Computed values

At the DFT (PBEsol) level, SrCaPBr in R3m shows a formation energy of -1.63 eV per atom.
At the hybrid DFT (HSE06) level, ZrPtCuAl in F-43m shows a formation energy of -0.89 eV per atom.
At the MS2 level, PbGeSi6 in Amm2 (remark: doubtful: it includes the strain energy of another functional's geometry) shows a formation energy of 0.21 eV per atom.
At the WC level, MgCdPt2In2 in P-4m2 (remark: doubtful: it includes the strain energy of another functional's geometry) shows a formation energy of -0.47 eV per atom.
At the PET-OMat-S (machine-learned potential) level, La2OsPd in Amm2 (remark: doubtful: it relaxed to a cell whose proportions differ from the given one's by over 8%) shows a formation energy of -0.34 eV per atom.
According to DFT (r2SCAN), VNi2Zn in P4/mmm has a formation energy of -0.22 eV per atom.
According to MACE-MPA-0 (machine-learned potential), Nb3CON in Imm2 (remark: doubtful: it relaxed to a cell whose proportions differ from the given one's by over 8%) has a formation energy of -0.96 eV per atom.
According to optB88-vdW, SnSi7C8 in P-4m2 (remark: doubtful: it includes the strain energy of another functional's geometry) has a formation energy of -0.11 eV per atom.
According to SCAN, Be2CuGaTe4 in I-42m (remark: doubtful: it includes the strain energy of another functional's geometry) has a formation energy of -0.36 eV per atom.
At the DFT (r2SCAN) level, Li2Nb2Se3S in P3m1 shows a formation energy of -1.31 eV per atom.
According to DFT (LDA), Rh2CuTi3 in Cmmm (remark: doubtful: it includes the strain energy of another functional's geometry) has a formation energy of -0.52 eV per atom.
According to DFT (LDA), TiHfW2N4 in Pmm2 (remark: doubtful: it includes the strain energy of another functional's geometry) has a formation energy of -1.56 eV per atom.
According to MACE-MPA-0 (machine-learned potential), SrCu5 in F-43m has a formation energy of 0.05 eV per atom.
According to RPA@r2SCAN, La2CoSi in R3m has a formation energy of -0.37 eV per atom.
At the r2SCAN+D4+SOC level, Bi4S4Br2ICl in Fmm2 shows a formation energy of -0.59 eV per atom.
At the MACE-MPA-0 (machine-learned potential) level, Mn2NiPt9 in P-3m1 shows a formation energy of -0.27 eV per atom.
At the hybrid DFT (HSE06) level, MnCo2Zn4 in R-3m (remark: doubtful) shows a formation energy of -0.15 eV per atom.
At the r2SCAN+rVV10 level, Mn3V2O8 in P-1 shows a formation energy of -2.37 eV per atom.
At the DFT (r2SCAN) level, NaRhSe2 in R3m shows a formation energy of -0.83 eV per atom.
According to DFT (PBEsol), As3GaN4 in P3m1 has a formation energy of 0.61 eV per atom.
At the RPA@PBEsol level, MnRuP4 in P2/m (remark: doubtful: it includes the strain energy of another functional's geometry) shows a formation energy of -0.53 eV per atom.
According to DFT (r2SCAN), HfNb3P4 in Pm-3m has a formation energy of -0.85 eV per atom.
According to r2SCAN+SOC, BaPdInZn2 in I4mm has a formation energy of -0.41 eV per atom.
At the PET-OMat-S (machine-learned potential) level, WRu3N4 in P3m1 shows a formation energy of 0.18 eV per atom.
At the PBEsol+SOC level, La2AgGa3 in P3m1 (remark: doubtful: it includes the strain energy of another functional's geometry) shows a formation energy of -0.58 eV per atom.
According to DFT (LDA), CdZnGe2Bi4 in I-4 (remark: doubtful: it includes the strain energy of another functional's geometry) has a formation energy of 0.19 eV per atom.
According to rev-vdW-DF2, BaCaPt2N2 in P-4m2 (remark: doubtful: it includes the strain energy of another functional's geometry) has a formation energy of -0.78 eV per atom.
At the N12 level, ScNi4Cd in F-43m shows a formation energy of -0.38 eV per atom.
At the SevenNet-l3i5 (machine-learned potential) level, KAgCdS2 in P2/c shows a formation energy of -0.68 eV per atom.
At the MACE-MPA-0 (machine-learned potential) level, Zn5S2Se2Te in R3m shows a formation energy of -0.68 eV per atom.
According to DFT (PBEsol), CuGa5O8 in F-43m has a formation energy of -1.71 eV per atom.
At the DFT (PBEsol) level, K2PdS2 in Cmc21 shows a formation energy of -0.94 eV per atom.